Computed values

| Compound | Space group | Method | Absorption of a small sphere in water (400 to 700 nm) [μm²/μm³] | Absorption of a small sphere in water (700 to 1350 nm) [μm²/μm³] |
|---|---|---|---|---|
| Ni2Y | P6/mmm, hexagonal | DFT (r2SCAN) | 13 | 4.7 |
| AsNi2Sc5 | I4/mcm, tetragonal | DFT (r2SCAN) | 18 | 5.9 |
| AuAlSn | P4/nmm | DFT (r2SCAN) | 9.3 | 2.5 |
| Y4SiN3 | P63/mmc | DFT (r2SCAN) | 26 | 8.9 |
| La3SnZn | C2/m, monoclinic | DFT (r2SCAN) | 18 | 4.7 |
| Ni7O12Y | Im-3, cubic | r²SCAN+U | 21 | 13 |
| Ag3Zn | Pmmn, orthorhombic | DFT (r2SCAN) | 20 | 1.0 |
| As2BaCu2Sr | P-3m1, trigonal | DFT (r2SCAN) | 12 | 1.1 |
| Ba5S6Sc | C2/m, monoclinic | r²SCAN+rVV10 | 0.84 | 6.5 |
| Ca2Ge2InRh5 | P4/mbm, tetragonal | DFT (r2SCAN) | 21 | 5.6 |
| MgZrCoRh | P4mm | DFT (r2SCAN) | 15 | 5.3 |
| Y2Pd4Zn3 | Cmce | DFT (r2SCAN) | 19 | 5.2 |
| Ir4MgZr3 | R-3m, rhombohedral | DFT (r2SCAN) | 13 | 7.1 |
| AgCa3Zn3 | C2/m, monoclinic | DFT (r2SCAN) | 34 | 3.7 |
| CuAgAu4 | Cmmm | DFT (r2SCAN) | 31 | 1.3 |
| Al4BaIr | Pmma, orthorhombic | DFT (r2SCAN) | 15 | 5.9 |
| Ti6C4P | Cmcm | DFT (r2SCAN) | 12 | 5.5 |
| GeRh4Sn3Sr2 | P-4m2, tetragonal | DFT (r2SCAN) | 28 | 5.3 |
| Mg6Pd5Sb | Immm, orthorhombic | DFT (r2SCAN) | 22 | 4.4 |
| BaMg2Sn4 | Immm, orthorhombic | DFT (r2SCAN) | 10 | 5.9 |
| Ti2Ni2Rh2GaAl | P-4m2 | DFT (r2SCAN) | 10 | 3.8 |
| C3OSe4Y8 | R-3m, rhombohedral | DFT (r2SCAN) | 12 | 12 |
| Al8CaPd4 | I4/mmm, tetragonal | DFT (r2SCAN) | 15 | 4.9 |
| Nb4RuS8 | P63/mmc, hexagonal | DFT (r2SCAN) | 8.5 | 5.6 |
| AlAu4Ga3Sr2 | P-4m2, tetragonal | DFT (r2SCAN) | 22 | 5.1 |
| HfSnZr2 | P4/mmm, tetragonal | DFT (r2SCAN) | 16 | 4.5 |
| Ca2PPt8 | Amm2, orthorhombic | DFT (r2SCAN) | 16 | 4.1 |
| CaPd6Pt3Sr2 | R-3m, rhombohedral | DFT (r2SCAN) | 19 | 4.8 |
| AgHf2NTi | P4/mmm, tetragonal | DFT (r2SCAN) | 14 | 4.4 |
| RhSc3Te2Zr3 | P-62m, hexagonal | DFT (r2SCAN) | 16 | 4.3 |
| IrLa2Sn2 | C2/m, monoclinic | DFT (r2SCAN) | 15 | 6.2 |
| AlB14Ca | Imma, orthorhombic | DFT (r2SCAN) | 4.2 | 9.3 |